Calculated properties

According to rev-vdW-DF2, C2H2 adsorbed on bare TiN(100) (coverage 0.86 per nm², intact) (remark: the same calculation in r2SCAN+rVV10 missed its lab check) has a binding energy to the surface (negative if bound) of -0.61 eV.
At the r2SCAN+rVV10 level, CH2F2 adsorbed on Cl-terminated Si(100)-(2×1) with one Cl per dimer atom (molecular adsorption, coverage 0.85 nm⁻²) (remark: not checked against measurements) shows a binding energy to the surface (negative if bound) of -0.19 eV.
At the RPBE level, HBr on a (2×2)-O overlayer at fcc hollows on Ir(111), θ_O = 1/4 ML (molecular adsorption, coverage 0.98 nm⁻²) (remark: not checked against measurements; at best metastable, as a reacted form is lower in r2SCAN+rVV10) shows a binding energy to the surface (negative if bound) of -0.03 eV.
At the rev-vdW-DF2//r2SCAN+rVV10 level, Si(OEt)4 adsorbed on amorphous Al2O3 with 7.2 F per nm² (molecular adsorption, coverage 0.45 nm⁻²) (remark: not checked against measurements; one small patch, and a learned potential made the glass; the surface is metastable, as it has a lower form) shows a binding energy to the surface (negative if bound) of -1.97 eV.
At the rev-vdW-DF2 level, the cyclic surface species cyclo[C(CH2CH3)CH2CH2CH2CH] on the mixed nickel/silicon-terminated NiSi(111) face (remark: this method missed its lab check) shows a ΔE_ads (negative for stable adsorption) of -1.64 eV and a formation energy relative to CH4(g) and H2(g) of 4.24 eV.
According to optB88-vdW//rev-vdW-DF2, CpH adsorbed on Al/Ir-terminated IrAl(110) (remark: the same calculation in rev-vdW-DF2 missed its lab check) has a ΔE_ads (negative for stable adsorption) of -1.87 eV and a formation energy relative to CH4(g) and H2(g) of 4.11 eV.
At the rev-vdW-DF2 level, SiH2Cl2 on Co/Si-terminated CoSi2(110) (remark: this method missed its lab check; some starts fell apart, so it may be short-lived) shows a ΔE_ads (negative for stable adsorption) of -0.43 eV and a formation energy relative to HCl(g), SiH4(g) and H2(g) of -2.02 eV.
At the r2SCAN+rVV10 level, atomic Cl adsorbed on fluorinated anatase TiO2(001), with 4.7 terminal F per nm² (coverage 0.78 per nm²) (remark: not checked against measurements; distant slab atoms move, so it may depend on the cell's size; the real surface's reconstruction is left out) shows a binding energy to the surface (negative if bound) of -0.72 eV and an adsorption energy referenced to half a gas-phase Cl2 molecule of 0.58 eV.
According to RPBE-D3//r2SCAN+rVV10, Si(OH)(OtBu)3 adsorbed on α-cristobalite SiO2(101) with 4.9 single silanols per nm² (molecular adsorption, coverage 0.61 nm⁻²) (remark: the same calculation in r2SCAN+rVV10 missed its lab check) has a binding energy to the surface (negative if bound) of -1.34 eV.
At the ωB97M-V//r2SCAN+rVV10 level, HF adsorbed at a hydroxylated wurtzite ZnO(0001) surface bearing 5.6 OH in bridging sites per nm² (molecular adsorption, coverage 0.92 nm⁻²) (remark: not checked against measurements; the slab has an unscreened polarization field; at best metastable, as a reacted form is lower in r2SCAN+rVV10) shows a binding energy to the surface (negative if bound) of -0.46 eV.
According to r2SCAN+rVV10, atomic H adsorbed on diamond(111), with one H on each top C atom (coverage of 1.14 nm⁻²) (remark: not checked against measurements) has a binding energy to the surface (negative if bound) of -0.12 eV and an adsorption energy referenced to half a gas-phase H2 molecule of 2.21 eV.
At the ωB97M-V//r2SCAN+rVV10 level, clean p(2×2) Ge(100) with tilted (buckled) surface dimers and adsorbed CF4 (molecular adsorption, coverage 0.78 nm⁻²) (remark: the same calculation in r2SCAN+rVV10 missed its lab check) shows a binding energy to the surface (negative if bound) of -0.24 eV.